Computed values

1. NaY2Zn8In (space group Pmm2), +1.6% uniaxial strain along [001]: DFT-PBE lattice parameter a 4.471 Å, cell length b 6.648 Å, c-axis lattice parameter 7.896 Å, density ρ 5.933 g/cc, mean nearest-neighbour distance 2.749 Å, minimum first-shell distance around Zn 2.583 Å
2. molybdenum niobium sulfide (MoNbS₄) (space group P-6m2), (0001)-plane biaxial strain: +1.2%: PBE+D3(BJ) lattice parameter a 3.265 Å, c-axis lattice parameter 11.94 Å, density ρ 4.779 g/cc, mean nearest-neighbour distance 2.442 Å, minimum first-shell distance around S 2.425 Å, longest S–neighbour distance in the first coordination sphere 2.459 Å